First-principles data

monoclinic Sr₂SiF₈ (space group C2/m), (0 0 1)-oriented surface, 8.7 Å film | vdW-DF3-opt2 | ionization potential: 6.59 eV
orthorhombic Co₄InSn₄Pb₃ (space group Amm2) | optB88-vdW | density of states within about 0.4 eV of the Fermi level: 0.756 states/eV per atom
orthorhombic Sn₂PbTeO₄Br₂ (space group Amm2) | HSE06 | volume: 20.0 Å³ per atom
monoclinic Sc₂HfTaC₄ (space group P2/m), Sc_Hf⁰ defect, 32-atom cell, from the pure elements | PET-MAD-S 1.6 (machine-learned potential) | defect formation energy: 1.57 eV
CuBC4N4 (space group P-43m), Cd substituting for Cu, 1 in 4 | PBEsol | net spin moment of the cell: 1 μB | largest spin moment on one atom: 0.024 μB
monoclinic InGa₄AlSb₆ (space group Pm), Al_Sb⁰ defect (site 5 of 6), 24-atom cell | LDA | computed gap between filled and empty levels: 0.000 eV
trigonal Li₃AcBi₂ (space group P3̄m1), (112̄0)-oriented surface, 9.5 Å film | HSE06 | ionization potential: 3.93 eV
trigonal RbIrPoO₆ (space group P312), (112̄0)-oriented surface, 5.5 Å film | HSE06 (remark: doubtful: the cell may not be fully relaxed) | largest spin moment on one atom: 0.636 μB
hexagonal SrZnSi (space group P6₃/mmc) | HSE06 (remark: doubtful: it includes the strain energy of another functional's geometry) | energy of formation: -0.45 eV per atom
CuS2C2O6F6 (space group P-1) | vdW-DF2 | net moment: 0.06 μB per atom
tetragonal Ag₉ZnIn₂ (space group P4/mmm), Va_In⁰ defect, 24-atom cell | r2SCAN+D3(BJ)+SOC | density of states within about 0.4 eV of the Fermi level: 0.278 states/eV per atom
CdZn3Se3Te (space group R3m), neutral Zn-on-Te antisite, 32-atom cell, from the pure elements | PBEsol | defect formation energy: 3.63 eV
tetragonal SrCu₂SiS₄ (space group I4̄2m), (1 0 0)-oriented surface, 9.2 Å film | HSE06 | ionization potential: 5.71 eV
Co3Si (space group P63/mmc), Ru substituting for Si, 1 in 6 | r2SCAN+SOC | substitution energy: 1.99 eV
ilmenite MgSnO₃ | r²SCAN | density: 5.623 g/cm³ | mean distance to the nearest neighbour: 2.040 Å | lattice constant a: 5.266 Å | lattice constant c: 14.09 Å | mean distance from Mg to its 6 nearest neighbours: 2.122 Å [experiment: a = 5.234 Å (rhombohedral)]
monoclinic InAl₅N₃As₃ (space group Cm), Al_As⁰ defect (site 2 of 3), 36-atom cell, from the pure elements | PBEsol | defect formation energy: 2.23 eV
trigonal Pd₇Au₂ (space group P3̄1m), Pd_Au⁰ defect, 27-atom cell | r2SCAN+SOC | density of states within about 0.4 eV of the Fermi level: 1.434 states/eV per atom
orthorhombic CaV₂O₅ (space group Pmmn), Sb_Ca defect, 1 in 4 | PBEsol (remark: doubtful) | net spin moment of the cell: 0.013 μB | largest spin moment on one atom: 0.825 μB
hexagonal Au₂Cu (space group P6̄2m), (101̄0)-oriented surface, 13.0 Å film | vdW-DF3-opt1 | density of states within about 0.2 eV of the Fermi level: 0.307 states/eV per atom
cubic TaCr₂ (space group Fd3̄m) | r²SCAN | density of states within about 0.4 eV of the Fermi level: 0.971 states/eV per atom
orthorhombic TaNb₂W₂Mo (space group Cmmm), (1 0 0)-oriented surface, 9.6 Å film | optPBE-vdW | work function: 4.12 eV
triclinic Ga₅AlPSb₅ (space group P1), Sn_Sb defect (site 5 of 5), 1 in 10 | rev-vdW-DF2 (remark: doubtful: it includes the strain energy of another functional's geometry) | substitution energy: 0.84 eV
K2HSBr (space group P21/m), Rb substituting for K (7-fold site), 1 in 12 | HSE06 | computed widest gap near the Fermi level: 4.544 eV | computed gap between filled and empty levels: 4.544 eV
tetragonal VSnO₄ (space group I4₁md) | LDA | net moment: 0.17 μB per atom